First-principles data

fluorinated (-111) facet of m-HfO2 carrying 18.3 F per square nanometre, reaction Hf(CO)2* + 4 F* → Hf vacancy + HfF4(CO)2(g) at a top Hf atom (originally bonded to 6 F; already out on the surface, 6.3 Å from its lattice site), in a rebuilt form of the surface, 1.31 nm² cell / HSE06-D3(BJ)//r2SCAN+rVV10 (remark: not checked against measurements; the surface has many rebuilt forms, and lower ones may exist; the surface is metastable, as it has a lower form) / ΔE_des of the etch product: 2.74 eV
Ta2N (#162), K diffusing by the vacancy mechanism, on Ta's site, paired with a vacancy of Ta, rich limits set by the pure elements or spontaneous vacancies, ignoring other compounds / PBEsol on r2SCAN geometries (remark: the same calculation in r2SCAN missed its lab check; diffusion in real samples may be far faster) / Ea for diffusion, equilibrium cv, Ta-rich: 6.35 eV / Ea for diffusion, equilibrium cv, N-rich: 4.76 eV
hydrogenated amorphous silicon (a-Si:H) containing 10% hydrogen (H12Si108 supercell), reaction Si-Si + HCl → Si-Cl + H-Si of one molecule with one Si-Si bond, at one 2.33 Å bond picked for a low transition state, with the attacked Si bonded to 4 Si, and the leaving Si to 4 Si at angles of 89°, 111° and 134° to the bond / PBE0-D3(BJ) on r2SCAN+rVV10 geometries (remark: not checked against measurements; a learned potential made the glass; some cells of the glass have a lower form) / pre-reaction complex (PRC) formation energy from the free gas molecule and the empty glass host: -0.43 eV
polar orthorhombic (Pca21) Hf0.75Zr0.25O2 with Mg on 3.12% of the cation sites and compensating vacancies on 1.56% of the O sites, stress-free, one quasi-random Hf23Zr8MgO63 cell, uniform polarization reversal through the tetragonal structure / DFT-LDA (remark: the same calculation in r2SCAN+rVV10 missed its lab check; real films switch at far lower fields) / forward intrinsic coercive field (maximum-slope estimate from the switching path): 13.1 MV/cm / Ec,int from the path's maximum slope, backward direction: 12.0 MV/cm
reaction in which H2SO5 oxidizes the Si-Si bond of the silicon model cluster Si(SiH3)(OH)2-SiH3 in water, 3 further explicit waters, etchant at 1 mol/L, its parts already together, one-step oxidation / r2SCAN-D4/SMD//B3LYP-D4 (remark: this method missed its lab check) / transition-state Gibbs free energy relative to separated reactants, formation of 2 Si-O bonds with Si-Si and O-O cleavage and 2 H transfers at 25 °C: 66.1 kJ mol⁻¹
Si-O bond-breaking reaction in wet etching of As-doped oxide (modeled as a Si(OH)3-OAs(OH)2 cluster) by aqueous H2F3⁻, 3 further explicit waters, etchant at 1 mol/L, associative path / ωB97M-V/SMD//B3LYP-D4 (remark: this method missed its lab check) / ΔG(separated reactants → reactant complex) at 25 °C: 3.4 kJ mol⁻¹ / G(TS1) − G(separated reactants) for Si–F bond formation with H transfer at 25 °C: 51.4 kJ mol⁻¹ / ΔG of the first intermediate (adduct) vs. separated reactants at 25 °C: 34.0 kJ mol⁻¹ / free energy of the hydrogen-transfer transition state TS2 with respect to the isolated reactants at 25 °C: 41.2 kJ mol⁻¹ / Gibbs free energy of the second intermediate (adduct) relative to the separated reactants at 25 °C: 17.2 kJ mol⁻¹ / ΔGPC relative to isolated reactants (T = 25 °C): -4.9 kJ mol⁻¹
alpha-cristobalite SiO2 (101) surface carrying 4.9 × 10¹⁴ single silanols/cm², band of the antisymmetric deformation of CH3 bonded to Si (6 modes per cell) at the reacting site before the step O-SiMe3* + SiH2(NEt2)2 → O-SiH2(NEt2)* + SiMe3(NEt2) (earlier: SiMe3(NMe2) binds at O-H and loses NMe2 as HNMe2), 1.6 nm² cell / GGA-PBEsol (remark: not checked against measurements) / IR band intensity per simulation cell (electric field along the surface normal): 10 km/mol
splitting of Si2H6* into 2 SiH3* on the ruthenium (0001) facet bearing an acetylacetonate (acac) adlayer of 2.5 ligands per nm², 1.59 nm² cell, acac: acetylacetonate / optB88-vdW//rev-vdW-DF2 (remark: not checked against measurements; an adsorbate has partly split; an adsorbed state may be short-lived; it may split as it lands) / reaction energy at infinite separation of the adsorbed species: -0.29 eV